We ran r²SCAN on the (0001) surface of Mn5Rh4Pt (R-3m, no. 166) and found that its work function φ is 4.3 eV.

When Fe5GeSi4 (P-3m1, no. 164) is calculated with r²SCAN, the average volume per atom is 11 Å3/atom.

When NiAl2ZrN4 (R3m, no. 160) is calculated with r²SCAN, the average volume per atom is 11 Å3/atom.

When the (10-10) surface of LiCuTe (P63mc, no. 186) (alternative termination) is calculated with r2SCAN+rVV10, the E_surf is 0.8 J/m2.

When Ru2InSb5 (P21) is calculated with r2SCAN+rVV10, the formation energy is -0.2 eV per atom.

When the (0001) surface of MnO (P-6m2) is calculated with r2SCAN+U, the IP is 4.3 eV.

When Co2GaF7 (P-1, no. 2) is calculated with r2SCAN+U, the average volume per atom is 12 Å3/atom.

When the (10-2) surface of Co3NiAlSi3 (P1, no. 1) (treated as non-magnetic) is calculated with r²SCAN, the E_surf is 2.3 J/m2.

We ran r²SCAN on Cu2O(SeO4) (Fddd, no. 70) and found that its magnetic moment per atom is 0.0 μB per atom.

We ran r²SCAN on MnPd8 (C2/m, no. 12) and found that its modulus of rigidity (G) is 62 GPa and its Young's modulus E is 167 GPa.

We ran r2SCAN+rVV10 on GaNbSbO5 (C2, no. 5) and found that its average volume per atom is 12 Å3/atom.

We ran r²SCAN on Mn2FeGe (P4/mmm, no. 123) and found that its formation energy is -0.1 eV per atom.

When Cu2Sn2O5 (P1, no. 1) is calculated with r2SCAN+rVV10, the formation energy is -1.4 eV per atom.

We ran r2SCAN+rVV10 on PdIn2GeTe5 (P31m) and found that its ρ is 6.21 g/cm3, its energy relative to competing phases is 73 meV atom⁻¹, its crystal binding energy relative to isolated atoms is 3.21 eV per atom and its density of states at the Fermi level is 0.11 per eV per atom.

We ran r²SCAN on Ca2CuIn (P-3m1, no. 164) and found that its formation energy is -0.3 eV per atom.

When Ag2CuAsS4 (I-42m, no. 121) is calculated with AFQMC on cohesion (with the RPA's size correction), the auxiliary-field QMC cohesive energy E_coh is 3.22 eV per atom and the fraction of the cohesive energy due to electron correlation is 59 %.